Simulation summary

* amorphous SiO2 with 4.1×10¹⁴ OH/cm², reaction O-H* + HfCpCl3 → O-HfCl3* + CpH (HfCpCl3 = trichloro(cyclopentadienyl)hafnium) at a full inhibitor layer of (dimethylamino)trimethylsilane (bound by SiMe3(NMe2) + H* → SiC3H9* + C2H7N; 2.8 per nm²), 1.45 nm² cell: r2SCAN+rVV10 (remark: one patch of a glass that a learned potential made; the slab has a lower form) Bader charge of the reacting O atom at the transition state -1.46 e, Bader charge of the reacting H atom at the transition state 0.35 e, Bader charge of the reacting Hf atom at the transition state 2.45 e, Bader charge of the reacting C atom at the transition state -0.28 e